Relaxed structures from a DFT study of the P vacancy at the P core of the perfect 60° dislocation in InP (F-43m)

They can include metastable forms and reference structures, such as a clean host or a free molecule. Learned potentials proposed many of the starting structures, and made any amorphous part.

The defect in the dipole's cell (In288P287, charge -1), relaxed in r2SCAN:
575
Lattice="19.6787 -20.5315 -0.9592 23.5939 20.5315 0.4259 0 0 16.707" pbc="T T T"
P 25.767 -0.477 -0.314
P 23.937 -3.852 -0.027
In 19.052 -2.981 -0.021
In 26.347 -2.996 -0.028
P 21.713 -7.26 0.139
In 24.118 -6.413 0.111
P 16.715 -3.886 0.06
P 31.577 -3.578 0.107
P 21.511 -17.539 0.185
In 16.808 -16.686 0.249
In 23.972 -16.668 0.174
P 24.133 -14.097 0.211
In 26.581 -13.267 0.226
In 19.344 -13.244 0.247
P 26.641 -10.677 0.201
In 21.776 -9.82 0.201
In 29.077 -9.818 0.237
P 29.092 -7.201 0.159
In 16.902 -6.422 0.214
In 31.518 -6.237 0.208
P 16.949 -14.134 0.319
P 19.377 -10.688 0.255
In 14.626 -9.86 0.388
P 14.555 -7.339 0.403
In 12.024 -3.183 0.385
In 34.203 -2.898 0.408
P 12.237 -10.701 0.52
In 9.822 -6.606 0.613
P 42.137 -0.474 0.562
In 37.471 0.435 0.601
P 7.406 -7.335 0.731
P 34.999 -0.419 0.687
P 9.739 -4.128 0.764
P 37.999 2.956 0.754
In 5.341 -2.932 0.894
In 33.448 4.07 0.933
In 35.855 7.315 0.875
P 5.971 -0.435 1.028
P 33.439 6.575 0.99
In 1.322 0.458 1.075
P 31.09 3.185 1.065
In 31.013 10.686 1.085
In 8.48 0.356 1.167
P 9.162 2.884 1.169
In 28.658 7.353 1.166
P 28.615 9.874 1.192
P 11.761 6.201 1.312
P 26.31 6.42 1.302
P 14.201 9.791 1.281
P 21.479 9.8 1.344
In 16.634 10.649 1.338
In 23.879 10.685 1.302
P 16.721 13.238 1.332
P 23.949 13.241 1.332
In 26.345 14.15 1.278
In 11.738 3.532 1.407
In 26.446 3.876 1.36
P 19.101 6.369 1.402
In 14.172 7.163 1.363
In 21.505 7.237 1.38
In 19.167 14.08 1.363
P 19.397 16.645 1.424
P 26.529 16.697 1.364
In 21.858 17.538 1.419
P 16.831 2.925 1.501
P 24.107 2.954 1.483
In 19.239 3.802 1.51
P 14.85 -0.533 1.74
P 29.324 -0.423 1.73
In 17.22 0.376 1.744
In 24.533 0.423 1.74
P 22.175 -0.469 1.769
In 22.664 -2.996 2.039
In 31.423 0.863 2.024
P 20.284 -3.854 2.084
P 27.684 -3.809 2.095
In 15.472 -3.023 2.106
In 30.123 -2.9 2.133
P 25.375 -7.247 2.21
In 20.487 -6.404 2.223
In 27.798 -6.389 2.229
P 17.933 -17.576 2.329
In 20.353 -16.663 2.279
P 20.52 -14.104 2.329
In 22.939 -13.236 2.3
P 22.99 -10.669 2.29
P 30.275 -10.736 2.341
In 18.189 -9.82 2.348
In 25.411 -9.823 2.281
P 18.109 -7.275 2.303
P 32.729 -7.176 2.319
In 15.808 -13.242 2.421
P 15.812 -10.707 2.463
In 13.349 -6.46 2.487
In 35.2 -6.4 2.457
P 13.183 -3.945 2.49
P 35.389 -3.818 2.503
In 11.047 -9.88 2.626
In 37.907 -2.998 2.556
P 11.005 -7.374 2.695
P 38.56 -0.49 2.683
In 41.014 0.426 2.654
In 6.315 -6.399 2.837
In 34.05 0.682 2.816
P 6.428 -3.868 2.945
In 8.808 -2.987 2.852
In 36.949 3.925 2.855
P 37.011 6.451 2.946
P 9.804 -0.661 3.001
P 34.557 3.164 2.998
In 32.26 7.39 3.095
P 2.456 -0.433 3.156
In 4.944 0.451 3.171
P 5.474 2.991 3.221
In 29.916 4.056 3.166
P 29.87 6.564 3.242
P 32.22 9.901 3.16
In 7.988 3.795 3.261
P 8.095 6.383 3.285
In 13.003 10.726 3.349
In 27.457 10.743 3.294
P 27.507 13.281 3.348
In 10.561 7.172 3.364
In 25.116 7.286 3.394
P 17.842 9.763 3.429
P 25.078 9.836 3.381
In 20.262 10.64 3.432
P 20.355 13.211 3.446
In 22.774 14.101 3.428
P 13.035 2.551 3.514
P 27.648 3.012 3.454
P 15.408 6.254 3.458
P 22.738 6.395 3.468
In 17.827 7.172 3.48
P 23.004 16.659 3.499
In 25.429 17.586 3.468
P 20.52 2.96 3.608
In 15.451 3.618 3.564
In 22.896 3.839 3.559
P 18.566 -0.461 3.843
In 20.931 0.417 3.823
In 28.083 0.501 3.78
P 25.769 -0.472 3.863
In 13.392 -0.164 3.869
P 23.939 -3.85 4.15
In 26.348 -2.993 4.148
P 16.687 -3.868 4.242
In 19.035 -2.986 4.151
In 23.971 -16.66 4.348
P 21.713 -7.258 4.317
P 29.091 -7.197 4.335
In 24.118 -6.411 4.289
P 31.576 -3.575 4.282
P 21.511 -17.536 4.36
In 16.807 -16.684 4.427
P 24.133 -14.091 4.388
In 26.579 -13.257 4.406
In 19.344 -13.241 4.424
P 19.379 -10.685 4.432
P 26.64 -10.67 4.378
In 21.778 -9.818 4.379
In 29.077 -9.813 4.415
In 16.901 -6.401 4.386
In 31.518 -6.235 4.383
P 16.95 -14.131 4.499
In 12.175 -2.704 4.549
In 14.625 -9.837 4.554
P 14.549 -7.312 4.557
In 34.202 -2.897 4.584
P 12.244 -10.7 4.691
P 42.136 -0.473 4.733
In 9.89 -6.431 4.789
In 37.47 0.437 4.778
P 7.479 -7.247 4.908
P 9.934 -3.914 4.897
P 34.998 -0.418 4.863
P 37.999 2.958 4.931
In 5.39 -2.92 5.045
In 35.858 7.317 5.049
In 8.754 0.305 5.063
In 33.45 4.072 5.108
P 6.149 -0.45 5.224
In 1.318 0.461 5.241
P 31.092 3.188 5.241
P 33.442 6.577 5.164
P 9.208 2.87 5.343
In 28.674 7.386 5.343
In 31.051 10.759 5.261
P 14.206 9.801 5.449
P 28.652 9.914 5.367
In 26.358 14.159 5.446
In 11.774 3.583 5.504
In 26.454 3.891 5.536
P 11.77 6.231 5.464
P 26.327 6.439 5.478
In 14.185 7.177 5.518
P 21.488 9.812 5.518
In 16.639 10.654 5.508
In 23.887 10.695 5.474
P 16.723 13.242 5.506
P 23.96 13.251 5.505
In 19.169 14.083 5.537
P 26.567 16.706 5.534
P 19.114 6.389 5.576
In 21.517 7.251 5.551
P 19.397 16.647 5.599
In 21.857 17.539 5.592
P 16.868 2.944 5.672
P 24.116 2.965 5.66
In 19.265 3.828 5.673
P 15.069 -0.536 5.903
P 29.325 -0.421 5.906
In 17.374 0.419 5.932
In 24.538 0.431 5.917
P 22.178 -0.46 5.95
In 22.665 -2.99 6.213
In 31.423 0.865 6.202
P 20.284 -3.851 6.255
P 27.685 -3.807 6.271
In 30.124 -2.898 6.31
P 25.377 -7.246 6.388
In 20.486 -6.401 6.399
In 27.799 -6.387 6.407
In 15.521 -3.019 6.369
P 17.935 -17.578 6.503
In 20.354 -16.662 6.454
P 20.522 -14.103 6.506
In 22.94 -13.235 6.478
P 22.992 -10.668 6.467
P 30.277 -10.739 6.515
In 18.187 -9.816 6.522
In 25.413 -9.821 6.461
P 18.106 -7.27 6.475
P 32.729 -7.175 6.493
In 15.805 -13.229 6.594
P 15.805 -10.692 6.633
In 35.201 -6.399 6.631
P 13.206 -3.925 6.611
In 13.368 -6.436 6.65
P 35.388 -3.818 6.678
In 37.906 -2.998 6.731
In 11.049 -9.864 6.784
P 11.017 -7.357 6.847
In 41.016 0.425 6.827
P 38.561 -0.49 6.857
In 6.306 -6.414 7.011
In 8.815 -3.123 7.03
In 34.05 0.684 6.993
In 36.949 3.929 7.032
P 6.409 -3.884 7.121
P 37.01 6.455 7.123
P 34.557 3.167 7.174
P 9.604 -0.685 7.314
P 2.471 -0.432 7.307
In 4.962 0.452 7.291
In 29.918 4.06 7.341
In 32.262 7.397 7.265
P 32.224 9.908 7.332
P 5.478 2.991 7.389
In 7.991 3.782 7.416
P 29.873 6.569 7.417
P 8.1 6.374 7.451
In 10.566 7.165 7.537
In 13.003 10.727 7.522
In 27.456 10.741 7.466
P 27.499 13.277 7.522
P 13.149 2.838 7.631
P 27.65 3.015 7.631
P 15.454 6.364 7.63
P 22.74 6.4 7.642
In 25.118 7.288 7.568
P 17.862 9.806 7.605
P 25.078 9.837 7.554
In 20.282 10.663 7.608
P 20.366 13.229 7.621
In 22.785 14.111 7.601
In 25.441 17.589 7.626
In 15.562 3.775 7.725
In 22.899 3.846 7.735
In 17.873 7.229 7.657
P 23.014 16.667 7.669
In 13.65 0.27 7.825
P 20.523 2.967 7.783
P 25.77 -0.469 8.042
In 20.961 0.429 8.024
In 28.084 0.503 7.957
P 18.606 -0.458 8.057
P 23.94 -3.847 8.325
In 19.071 -2.982 8.34
In 26.35 -2.991 8.325
P 21.515 -17.538 8.533
In 23.976 -16.666 8.521
P 21.715 -7.257 8.491
P 29.093 -7.2 8.511
In 24.119 -6.409 8.465
P 16.733 -3.89 8.455
P 31.577 -3.576 8.459
In 16.808 -16.686 8.598
P 24.137 -14.096 8.563
In 26.586 -13.27 8.58
In 19.344 -13.24 8.599
P 19.379 -10.684 8.605
P 26.643 -10.678 8.554
In 21.778 -9.817 8.553
In 29.079 -9.817 8.59
In 16.912 -6.425 8.575
In 31.519 -6.236 8.559
P 11.436 -0.665 8.565
P 16.951 -14.134 8.665
In 14.619 -9.829 8.729
P 14.546 -7.3 8.734
In 12.093 -3.118 8.759
In 34.202 -2.897 8.76
P 12.236 -10.688 8.86
P 42.146 -0.472 8.903
In 9.829 -6.595 8.963
P 34.998 -0.418 9.038
In 37.469 0.436 8.952
P 7.413 -7.321 9.087
P 9.805 -4.111 9.097
P 37.999 2.956 9.105
In 5.366 -2.935 9.225
In 35.855 7.327 9.223
In 8.551 0.401 9.344
In 33.449 4.075 9.284
P 33.441 6.581 9.338
P 6.029 -0.446 9.406
In 1.334 0.458 9.401
P 31.092 3.188 9.416
In 31.02 10.699 9.439
P 9.214 2.909 9.515
In 28.662 7.361 9.52
P 28.622 9.883 9.545
P 11.775 6.244 9.644
P 14.208 9.819 9.629
In 26.352 14.154 9.623
In 11.799 3.592 9.686
In 26.448 3.882 9.714
P 26.314 6.426 9.654
In 14.187 7.201 9.7
In 21.52 7.25 9.73
P 21.489 9.812 9.695
In 16.643 10.666 9.687
In 23.888 10.693 9.65
P 23.956 13.248 9.681
P 16.725 13.252 9.683
In 19.172 14.089 9.712
P 26.548 16.701 9.706
P 16.864 2.953 9.848
P 24.11 2.96 9.837
P 19.118 6.388 9.754
P 19.399 16.652 9.773
In 21.86 17.542 9.763
In 19.268 3.821 9.854
P 14.944 -0.535 10.018
P 22.19 -0.463 10.144
P 29.324 -0.421 10.085
In 17.289 0.405 10.08
In 24.546 0.43 10.103
P 20.3 -3.854 10.444
P 27.685 -3.809 10.448
In 22.678 -2.993 10.396
In 31.424 0.865 10.378
In 15.49 -3.019 10.511
In 30.124 -2.899 10.488
In 20.353 -16.664 10.627
In 22.939 -13.235 10.65
P 22.991 -10.668 10.642
In 25.414 -9.823 10.634
P 25.377 -7.247 10.564
In 20.494 -6.406 10.578
In 27.8 -6.39 10.584
P 17.933 -17.576 10.678
P 20.521 -14.105 10.68
P 30.278 -10.737 10.695
In 18.192 -9.825 10.702
P 18.117 -7.28 10.66
P 32.73 -7.171 10.672
In 15.808 -13.245 10.763
P 15.813 -10.712 10.79
In 13.359 -6.462 10.842
In 35.202 -6.396 10.81
P 13.197 -3.947 10.88
P 35.39 -3.815 10.856
In 37.908 -2.997 10.907
In 11.049 -9.888 10.974
P 11.008 -7.382 11.043
P 38.562 -0.489 11.031
In 41.017 0.426 10.996
In 6.288 -6.434 11.195
In 8.775 -3.152 11.206
In 34.051 0.682 11.168
In 36.949 3.926 11.206
P 6.372 -3.903 11.302
P 34.557 3.165 11.348
P 37.009 6.453 11.293
In 32.259 7.383 11.445
P 9.486 -0.699 11.456
P 2.437 -0.433 11.494
In 4.912 0.458 11.498
In 29.915 4.052 11.518
P 32.219 9.893 11.512
P 5.476 2.989 11.568
In 7.994 3.78 11.608
P 8.103 6.372 11.635
P 29.869 6.559 11.595
In 27.445 10.729 11.646
In 10.568 7.169 11.718
In 25.112 7.28 11.748
P 25.068 9.829 11.734
In 13.003 10.733 11.703
P 27.482 13.264 11.702
P 13.14 2.83 11.819
P 27.646 3.01 11.809
P 15.45 6.366 11.806
P 22.734 6.393 11.822
In 17.871 7.228 11.832
P 17.86 9.806 11.781
In 20.28 10.661 11.784
P 20.361 13.227 11.798
In 22.779 14.108 11.777
P 23.002 16.664 11.844
In 25.425 17.586 11.803
In 15.551 3.776 11.904
In 22.893 3.837 11.914
In 13.583 0.249 12.014
P 20.516 2.963 11.966
In 28.084 0.5 12.138
P 18.555 -0.457 12.209
P 25.771 -0.474 12.226
In 20.924 0.422 12.191
P 23.944 -3.851 12.508
In 19.053 -2.979 12.506
In 26.353 -2.994 12.504
In 24.12 -6.413 12.643
P 16.712 -3.877 12.61
P 31.578 -3.577 12.637
P 21.51 -17.538 12.709
In 23.969 -16.657 12.695
P 24.134 -14.09 12.737
P 26.642 -10.674 12.73
In 21.778 -9.821 12.732
P 21.716 -7.261 12.673
P 29.093 -7.202 12.69
In 16.906 -6.417 12.745
In 31.519 -6.237 12.739
P 11.316 -0.64 12.704
In 16.808 -16.687 12.778
P 16.948 -14.133 12.846
In 26.583 -13.262 12.755
In 19.344 -13.247 12.777
P 19.379 -10.691 12.786
In 29.081 -9.821 12.772
In 14.633 -9.882 12.893
P 14.568 -7.364 12.883
In 34.204 -2.897 12.939
P 12.241 -10.712 13.042
In 12.034 -3.07 13.031
P 42.124 -0.473 13.082
In 37.475 0.436 13.13
In 9.824 -6.586 13.153
P 35.001 -0.417 13.216
P 7.41 -7.327 13.267
P 9.758 -4.098 13.298
P 37.998 2.958 13.283
In 5.335 -2.936 13.403
In 35.855 7.306 13.401
In 33.448 4.065 13.46
P 33.439 6.569 13.516
P 6.008 -0.455 13.588
In 8.565 0.328 13.592
In 1.301 0.461 13.582
P 31.091 3.179 13.593
In 31.016 10.691 13.616
P 9.199 2.865 13.701
In 28.657 7.354 13.697
P 28.617 9.877 13.723
P 11.77 6.231 13.825
P 26.309 6.42 13.833
P 14.205 9.812 13.807
In 23.878 10.686 13.829
In 26.338 14.146 13.802
In 11.77 3.575 13.867
In 26.443 3.875 13.892
P 19.109 6.382 13.931
In 14.181 7.192 13.88
In 21.512 7.243 13.908
P 21.481 9.805 13.872
In 16.64 10.661 13.866
P 16.723 13.247 13.861
P 23.943 13.242 13.859
In 19.17 14.085 13.891
P 26.524 16.693 13.883
In 21.856 17.538 13.943
P 16.847 2.943 14.026
P 24.104 2.955 14.017
In 19.25 3.815 14.034
P 19.396 16.648 13.952
P 14.904 -0.514 14.24
P 22.161 -0.466 14.315
P 29.326 -0.425 14.262
In 17.26 0.386 14.257
In 24.524 0.423 14.277
P 20.285 -3.853 14.613
P 27.686 -3.811 14.627
In 22.665 -2.994 14.569
In 31.426 0.858 14.556
P 25.377 -7.25 14.742
In 15.482 -3.004 14.675
In 30.125 -2.902 14.665
In 20.355 -16.667 14.808
In 22.939 -13.239 14.831
P 22.99 -10.672 14.821
In 25.412 -9.825 14.812
P 18.109 -7.28 14.832
In 20.486 -6.404 14.754
In 27.8 -6.391 14.76
P 17.934 -17.578 14.857
P 20.521 -14.108 14.86
In 15.806 -13.241 14.948
P 30.277 -10.751 14.876
In 18.187 -9.825 14.877
P 32.729 -7.179 14.851
P 15.806 -10.706 14.987
In 13.398 -6.567 14.994
In 35.2 -6.401 14.989
P 13.255 -4.079 15.005
P 35.39 -3.819 15.034
In 11.043 -9.904 15.148
In 37.908 -2.999 15.087
P 11.015 -7.402 15.214
P 38.562 -0.491 15.213
In 41.018 0.424 15.186
In 34.053 0.681 15.347
In 6.273 -6.449 15.371
In 8.709 -3.168 15.414
In 36.949 3.925 15.387
P 6.317 -3.92 15.484
P 34.556 3.164 15.529
P 37.009 6.451 15.477
In 32.257 7.374 15.622
P 11.552 -1.108 15.73
P 2.409 -0.432 15.669
In 4.87 0.47 15.654
P 5.462 2.994 15.74
In 29.914 4.046 15.694
P 32.213 9.882 15.687
P 9.419 -0.719 15.761
In 7.978 3.783 15.775
P 8.095 6.373 15.807
P 29.866 6.553 15.771
In 27.437 10.721 15.824
In 10.566 7.148 15.904
In 25.105 7.273 15.926
P 25.06 9.822 15.912
In 13.001 10.721 15.885
P 27.468 13.255 15.879
P 13.102 2.85 16.035
P 27.646 3.006 15.984
P 15.44 6.351 15.988
P 22.726 6.386 16
In 17.862 7.217 16.011
P 17.855 9.796 15.96
In 20.275 10.655 15.963
P 20.358 13.221 15.977
In 22.776 14.104 15.959
P 22.999 16.661 16.026
In 25.422 17.582 15.988
P 20.502 2.957 16.144
In 15.54 3.76 16.088
In 22.882 3.83 16.093
In 13.559 0.316 16.298
In 28.081 0.496 16.31
P 18.528 -0.464 16.396
In 20.9 0.415 16.37
